Simulation summary

## KNaTa2Si4O14 in Pc
r2SCAN meta-GGA results
mean atomic volume: 14 Å^3/atom